1. zirconium oxide (I4/m, No. 87): r²SCAN modulus of elasticity in shear 32 GPa, Young's modulus 87 GPa; vs experimental value: ZrO2 (monoclinic, P21/c): shear modulus = 96.3 GPa (polycrystal, 298 K); ZrO2 (phase not stated): Young's modulus = 190 GPa (298 K)
2. CoMg₆O₈ (Fm3̄m, No. 225): r2SCAN+U modulus of elasticity in shear 114 GPa, Young's modulus 274 GPa
3. Ga₄CoV₅ (P4/m, No. 83): r²SCAN modulus of elasticity in shear 66 GPa, Young's modulus 170 GPa
4. ordered Hf₀.₅Ti₀.₅CrMn (Imm2, No. 44): r²SCAN modulus of elasticity in shear 80 GPa, Young's modulus 185 GPa